Computed values

Bi₂IO₄Yb (space group P4/mmm), neutral antisite I on the Bi sublattice, supercell size: 32 atoms, reference: pure elements by TM (remark: doubtful: it includes the strain energy of another functional's geometry) => formation energy 0.2 eV
AlPd₄ZnZr₂ (space group P-3m1), neutral vacancy on the Zn sublattice, supercell size: 72 atoms, reference: pure elements by DFT (LDA) (remark: doubtful: it includes the strain energy of another functional's geometry) => formation energy 2.1 eV
GeHf₂O₈Ti (space group P2), neutral native Ti interstitial, supercell size: 36 atoms, reference: pure elements by hybrid DFT (HSE06) => formation energy 0.4 eV
Al₂CN₂Ti₅ (space group R-3m), neutral vacancy on the N sublattice, supercell size: 40 atoms, reference: pure elements by DFT-PBEsol => formation energy 3.9 eV
Nb₂Ta (space group Cmmm), neutral antisite Ta on the Nb sublattice (next to 8 Nb), Ta-rich environment, 24 atoms per supercell by r2SCAN+SOC (remark: doubtful: it includes the strain energy of another functional's geometry) => formation energy 0.0 eV
Ba₃S₇Ti₂ (space group I4/mmm), neutral vacancy on the Ba sublattice (12-fold site), supercell size: 24 atoms, reference: pure elements by DFT-PBEsol (remark: doubtful: the cell's symmetry or starting geometry may have kept it from a lower structure) => formation energy 6.8 eV
Y3Sc2In2N7 (space group R3m), neutral Y-on-Sc antisite (site 2 of 2), 42-atom cell, from the pure elements by hybrid DFT (HSE06) (remark: doubtful: it includes the strain energy of another functional's geometry) => formation energy 0.2 eV
NbRu₆Ta₂Ti₃ (space group P4mm), neutral antisite Nb on the Ti sublattice (site 1 of 3), supercell size: 24 atoms, reference: pure elements by AM05 (remark: doubtful: it includes the strain energy of another functional's geometry) => formation energy 1.3 eV
HfPt₃S₃Se₅ (space group Cm), neutral vacancy on the Se sublattice (site 2 of 5), supercell size: 24 atoms, reference: pure elements by rVV10 (remark: doubtful: it relaxed to a cell whose proportions differ from the given one's by over 8%) => formation energy 1.6 eV
K₃O₉Ta₂Ti (space group P-3m1), neutral vacancy on the O sublattice (next to 1 Ta and 1 Ti), supercell size: 30 atoms, reference: pure elements by r2SCAN+rVV10 => formation energy 0.1 eV
HfOZr₂ (space group Pnna), neutral vacancy on the Hf sublattice, supercell size: 32 atoms, reference: pure elements by DFT (LDA) (remark: doubtful: it includes the strain energy of another functional's geometry) => formation energy 3.3 eV
Br₆Cs₂FeNa (space group I4/mmm), neutral vacancy on the Br sublattice, supercell size: 30 atoms, reference: pure elements by PET-OMat-S (machine-learned potential) (remark: not the ground state) => formation energy 0.8 eV
Ag₄Ge₂Sc₃ (space group P31m), neutral vacancy on the Ag sublattice (9-fold site), supercell size: 27 atoms, reference: pure elements by PET-OMat-S (machine-learned potential) => formation energy 0.2 eV
Pb4S3Se (space group P2/m), neutral S vacancy (site 2 of 3), 32-atom cell, from the pure elements by hybrid DFT (HSE06) (remark: doubtful: it includes the strain energy of another functional's geometry) => formation energy 2.3 eV
CaMgSc₂Zn₄ (space group R-3m), neutral vacancy on the Ca sublattice, supercell size: 32 atoms, reference: pure elements by PET-OMAD-S (machine-learned potential) => formation energy 1.4 eV
Ge₃Mg₄Sr (space group P4/mmm), neutral vacancy on the Mg sublattice, supercell size: 32 atoms, reference: pure elements by r2SCAN+SOC (remark: doubtful: it includes the strain energy of another functional's geometry) => formation energy 1.2 eV
AgTe₂Tl₃ (space group P2₁/c), neutral antisite Te on the Tl sublattice (8-fold site), supercell size: 24 atoms, reference: pure elements by LAK (remark: doubtful: it includes the strain energy of another functional's geometry) => formation energy 1.6 eV
La₃N₃Ni₂P₂ (space group I4/mmm), neutral vacancy on the N sublattice (next to 1 P), supercell size: 50 atoms, reference: pure elements by SevenNet-0 (machine-learned potential) => formation energy 1.7 eV
Al₂GaSb₃ (space group P2), neutral antisite Ga on the Sb sublattice (next to 3 Al and 1 Ga), supercell size: 24 atoms, reference: pure elements by hybrid DFT (HSE06) (remark: doubtful: it includes the strain energy of another functional's geometry) => formation energy 2.3 eV
HfIr₃Y₂ (space group P4/mmm), neutral antisite Hf on the Y sublattice, supercell size: 24 atoms, reference: pure elements by OFR2 (remark: doubtful: it includes the strain energy of another functional's geometry) => formation energy 0.2 eV
Hf₃In₃Zr (space group P6₃/m), neutral B at an interstitial site, supercell size: 28 atoms, reference: pure elements by DFT (r2SCAN) => formation energy -1.4 eV
ordered Hf₀.₅Ti₀.₅SiO₄ (space group C222), neutral vacancy on the Hf sublattice, supercell size: 48 atoms, reference: pure elements by DFT (LDA) (remark: doubtful: it includes the strain energy of another functional's geometry) => formation energy 16.3 eV
ordered Sn₀.₂₅Ge₀.₇₅Te (space group Pm), neutral antisite Sn on the Te sublattice (site 4 of 4), supercell size: 32 atoms, reference: pure elements by rVV10 => formation energy 1.4 eV
Mg₂STe₆Zn₅ (space group R3m), neutral vacancy on the Mg sublattice (next to 1 S and 3 Te), supercell size: 42 atoms, reference: pure elements by optPBE-vdW (remark: doubtful: it includes the strain energy of another functional's geometry) => formation energy 3.3 eV